Calculated properties

With optB86b-vdW, we obtain for a bilayer of ZrSSe (S-Zr-Se from the bottom) on HfSe2 in AbC BaC stacking (sites lettered from the bottom, anions in capitals, strained to a common lattice) (remark: not checked against measurements; sensitive to the choice of valence shells) an energy relative to AbC AcB stacking of -3.64 meV per unit cell and an interlayer spacing between the facing atomic planes of 3.054 Å.
Calculations on HfSSe/ZrS2 heterobilayer (top/bottom) in AbC/BaC stacking, upper layer Se-Hf-S bottom to top (stacking notation starts at the bottom, capitals mark anions, common in-plane lattice imposed on the layers) with rev-vdW-DF2 (remark: not checked against measurements; sensitive to the choice of valence shells) yield an energy relative to AbC AcB stacking of 5.64 meV per unit cell and an interlayer spacing between the facing atomic planes of 3.063 Å.
With r2SCAN+rVV10, we obtain for a PtS2 monolayer capped by PtSSe (Se-Pt-S from the bottom), with the cap layer shifted 5/6 of the long in-plane cell diagonal from AbC CbA stacking (site labels read bottom to top with capitals for anions, layers strained to one common lattice, AbC AcB stacking at 1/3) (remark: not checked against measurements) an energy relative to AbC AcB stacking of 68.84 meV per unit cell, an interlayer spacing between the facing atomic planes of 3.496 Å and an electrostatic potential step (vacuum above minus below) of -644.0 mV.
Calculations on a bilayer of ZrSSe (Se-Zr-S from the bottom) on ZrSSe (S-Zr-Se from the bottom) in AbC CbA stacking (stacking listed bottom to top, anions in uppercase) with optB86b-vdW (remark: not checked against measurements; sensitive to the choice of valence shells) yield an energy relative to AbC AcB stacking of 72.07 meV per unit cell and an interlayer spacing between the facing atomic planes of 3.607 Å.
Calculations on monolayer MgCl2 on monolayer ZrS2 in antiparallel AbC BaC stacking (stacking notation starts at the bottom, capitals mark anions, common in-plane lattice imposed on the layers) with optB86b-vdW (remark: not checked against measurements) yield an energy relative to AbC AcB stacking of 8.01 meV per unit cell, an interlayer spacing between the facing atomic planes of 3.105 Å, an electrostatic potential step (vacuum above minus below) of 79.5 mV, an interlayer shear mode of rigid layers of 16.7 cm-1 and an interlayer breathing mode of rigid layers of 41.1 cm-1.
With r2SCAN+rVV10, we obtain for a bilayer of SnSSe (S-Sn-Se from the bottom) in AbC CbA stacking (stacking listed bottom to top, anions in uppercase) (remark: not checked against measurements) an energy relative to AbC AcB stacking of 77.25 meV per unit cell, an interlayer spacing between the facing atomic planes of 3.844 Å and an electrostatic potential step (vacuum above minus below) of 617.6 mV.
With r2SCAN+rVV10, we obtain for a bilayer of SnSSe (Se-Sn-S from the bottom) on PtSe2 in AbC CbA stacking (sites lettered from the bottom, anions in capitals, strained to a common lattice) (remark: not checked against measurements) an energy relative to AbC AcB stacking of 70.73 meV per unit cell, an interlayer spacing between the facing atomic planes of 3.783 Å and an electrostatic potential step (vacuum above minus below) of -253.9 mV.
With rev-vdW-DF2, we obtain for a bilayer of PtSSe (S-Pt-Se from the bottom) in AbC CbA stacking (stacking listed bottom to top, anions in uppercase) (remark: not checked against measurements; sensitive to the choice of valence shells) an energy relative to AbC AcB stacking of 112.87 meV per unit cell and an interlayer spacing between the facing atomic planes of 3.686 Å.
Calculations on a bilayer of PtSSe (Se-Pt-S from the bottom) on HfS2 in AbC BaC stacking (sites lettered from the bottom, anions in capitals, strained to a common lattice) with rev-vdW-DF2 (remark: not checked against measurements; sensitive to the choice of valence shells) yield an energy relative to AbC AcB stacking of 17.75 meV per unit cell and an interlayer spacing between the facing atomic planes of 3.102 Å.
Calculations on SnSSe/ZrSe2 heterobilayer (top/bottom) in AbC/BaC stacking, upper layer Se-Sn-S bottom to top (stacking notation starts at the bottom, capitals mark anions, common in-plane lattice imposed on the layers) with r2SCAN+rVV10 (remark: not checked against measurements) yield an energy relative to AbC AcB stacking of 15.02 meV per unit cell, an interlayer spacing between the facing atomic planes of 3.214 Å, an electrostatic potential step (vacuum above minus below) of -335.4 mV, an interlayer shear mode of rigid layers of 12.2 cm-1, an interlayer breathing mode of rigid layers of 29.7 cm-1 and an electron transfer from the lower layer to the upper of 1.27 ×10¹² cm⁻².
Calculations on a PtSSe (Se-Pt-S from the bottom) on ZrS2 bilayer in AbC CbA stacking (stacking notation starts at the bottom, capitals mark anions, common in-plane lattice imposed on the layers) with HSE06-D3(BJ) on r2SCAN+rVV10 geometries (remark: not checked against measurements; sensitive to the layer spacing, which this method didn't relax) yield an energy relative to AbC AcB stacking of 126.23 meV per unit cell.
With r2SCAN+rVV10, we obtain for an antiparallel bilayer of CdI2-type ZnBr2 on PtSe2 midway between AbC AcB and AbC BaC stacking (sites lettered from the bottom, anions in capitals, strained to a common lattice) (remark: not checked against measurements) an energy relative to AbC AcB stacking of 10.56 meV per unit cell, an interlayer spacing between the facing atomic planes of 3.360 Å and an electrostatic potential step (vacuum above minus below) of 157.4 mV.
Calculations on a bilayer of PtSSe (S-Pt-Se from the bottom) on SnS2 in AbC BaC stacking (sites lettered from the bottom, anions in capitals, strained to a common lattice) with LDA (remark: not checked against measurements) yield an energy relative to AbC AcB stacking of -10.47 meV per unit cell, an interlayer spacing between the facing atomic planes of 2.598 Å, an electrostatic potential step (vacuum above minus below) of 385.9 mV, an interlayer shear mode of rigid layers of 24.6 cm-1 and an interlayer breathing mode of rigid layers of 31.9 cm-1.
Calculations on the SnSSe-on-SnSe2 bilayer with the SnSSe layer ordered Se-Sn-S upward, in the intermediate stacking midway between AbC AcB and AbC BaC (stacking notation starts at the bottom, capitals mark anions, common in-plane lattice imposed on the layers) with HSE06-D3(BJ) on r2SCAN+rVV10 geometries (remark: not checked against measurements; sensitive to the layer spacing, which this method didn't relax) yield an energy relative to AbC AcB stacking of 31.68 meV per unit cell.
Calculations on an antiparallel bilayer of MgCl2 on HfS2 with its upper layer shifted 5/6 of the cell's long diagonal from AbC CbA stacking (site labels read bottom to top with capitals for anions, layers strained to one common lattice, AbC AcB stacking at 1/3) with r2SCAN+rVV10 (remark: not checked against measurements) yield an energy relative to AbC AcB stacking of 36.10 meV per unit cell, an interlayer spacing between the facing atomic planes of 3.446 Å and an electrostatic potential step (vacuum above minus below) of 79.2 mV.